Calculated properties

- dissociation of adsorbed SiH₃OCH(CH₃)₂ into adsorbed CH₃CH(CH₃)O and SiH₃ on the Si-terminated C54 TiSi₂(111) surface: rev-vdW-DF2 (remark: not checked against measurements) reaction energy (each species adsorbed separately) -0.16 eV
- 2H-WSe2 [P63/mmc], Ba on W's site, with the pure elements as reservoirs: DFT-HSE06 (remark: not converged with the cell's size; a hybrid suits this metal reservoir poorly; not checked against measurements) formation energy with Fermi level at valence band top (charge 0) 5.31 eV
- O at an interstitial site in amorphous In-Ga-Zn oxide (In:Ga:Zn = 3:1:1 at. ratio), at a site where it rests at charge 0 as a peroxide ion, with O bonded to Zn at 1.96 Å, In at 2.22 Å, In at 2.26 Å, and O bonded to Ga at 2.03 Å, Zn at 2.05 Å, In at 2.59 Å: HISS (remark: a learned potential made the glass; not checked against measurements, and a related check on crystals missed; one site in one model) transition level below conduction band (0/-2) 1.32 eV, transition level above valence band (0/-2) 1.80 eV
- F⁻-induced scission of the Hf–O bond of Hf(OH)₃-OSi(OH)₃ (a model cluster for Hf silicate) in water, 3 further explicit waters, etchant at 1 mol/L, a path on which the metal first binds the new group: ωB97M-V/SMD//B3LYP-D4 (remark: this method missed its lab check; includes the metal's uptake of water; the metal may hold too few waters; forms with a further bridge, which can be much lower, were left out) electronic energy of the product complex relative to the separated reactants -142.1 kJ/mol
- monoclinic HfO₂ [P2₁/c], In_Hf defect, net spin 2 μB at charge +1 and 1 μB at charge 0: DFT-HSE06 (remark: the same atoms are lower as another defect; the host also self-traps holes; such energies were too low in their lab check) vertical photoionization energy (hole release from charge +1) 1.55 eV
- amorphous phase of InGaZnO₄ (3 K/ps quench), O atom (of a hydroxyl; neighbours Zn at 2.01 Å (which has 4 O), Zn at 2.03 Å (4 O), In at 2.19 Å (6 O); H at 1.004 Å; 1.0 Å from the defect) at interstitial H (charge +1; as a hydroxyl; nearest metals Zn at 2.4 Å, Zn at 2.4 Å, In at 2.6 Å, Zn at 2.7 Å and In at 2.9 Å): r2SCAN ΔSCF (remark: a learned potential made the glass; without the cell's charged background, about 0.2 eV higher per unit of positive charge) core-level O 1s binding-energy shift (relative to its element's mean in the defect-free film) 1.22 eV
- 4H-SiC (P63mc) with In on 2.08% of the C sites (1.0×10²¹ cm⁻³), periodic array of neutral dopants, site beside 4 Si (hexagonal), at the undoped r2SCAN lattice, site symmetry 3m, no spin-orbit coupling: DFT-r2SCAN (remark: not checked against measurements; another form is close in energy, and other methods may prefer it) shift on doping of the lowest level into which the valence band edge splits (majority spin) -0.185 eV, spectral weight of the lowest level into which the valence band edge splits (majority spin) 78 %, shift on doping of the second-lowest level into which the valence band edge splits (majority spin) 1.235 eV, spectral weight of the second-lowest level into which the valence band edge splits (majority spin) 15 %
- gaseous CH2CHC(O)CHCHCCH, 10 Pa in 100 Pa of N2: unimolecular rate theory on ωB97M(2)//PBE0-D3(BJ) (remark: the same calculation in ωB97M-V missed its lab check on main-group rates; faster routes may be missing) log10 of an upper bound on the total one-step unimolecular decomposition rate in s⁻¹ (100 °C) -31.9, log10 of an upper bound on the total one-step unimolecular decomposition rate in s⁻¹ (200 °C) -20.9, log10 of an upper bound on the total one-step unimolecular decomposition rate in s⁻¹ (300 °C) -13.7, log10 of an upper bound on the total one-step unimolecular decomposition rate in s⁻¹ (400 °C) -8.7, temperature at which an upper bound on the total one-step unimolecular decomposition rate reaches 0.01 s⁻¹ 600 °C
- individual Mn atom on the (100) surface of Cu: transition-state theory on RPBE with r2SCAN+rVV10's prefactor (remark: the same calculation in r2SCAN+rVV10 missed its lab check on barriers) rate per path of hopping in the easiest direction (25 °C) 410000 s⁻¹, rate per path of hopping in the easiest direction (100 °C) 1e+07 s⁻¹, rate per path of hopping in the easiest direction (250 °C) 3.8e+08 s⁻¹, rate per path of hopping in the easiest direction (400 °C) 2.9e+09 s⁻¹
- pair of neutral Na and Os atoms in vacuum, lowest electronic state found, relative to the separate atoms: scalar-relativistic Hartree-Fock (remark: not checked against measurements; lacks spin-orbit coupling, which matters here) interaction energy (1.5 Å apart) 13.99 eV, interaction energy (1.6 Å apart) 9.780 eV, interaction energy (1.8 Å apart) 4.893 eV, interaction energy (2 Å apart) 2.523 eV, interaction energy (2.2 Å apart) 1.307 eV, interaction energy (2.4 Å apart) 0.694 eV
- gaseous ScFCl2, name: dichlorofluoroscandium: ωB97M-V//ωB97X-D3(BJ) Sc 3d share of the extra electron's orbital in the relaxed anion 55 %, Sc 4s share of the extra electron's orbital in the relaxed anion 30 %, share of the extra electron's orbital in the relaxed anion that lies outside the free atoms' occupied shells 15 %, root-mean-square radius of the extra electron's orbital in the relaxed anion 1.7 Å
- SiBr₃ adsorbed on the Mo (110) facet: rev-vdW-DF2 (remark: this method missed its lab check; some starts fell apart, so it may be short-lived) formation energy (against HBr(g), SiH4(g) and H2(g)) -3.97 eV